Computed values

We ran LAK on orthorhombic TiVGe$_2$ (Pmm2, No. 25) (biaxially strained by +3% in the (100) plane, cell otherwise fixed) and found that its density of states within about 0.2 eV of the Fermi energy is 0.621 states/eV per atom and its average v$_F$ is 4.477 10⁵ m/s.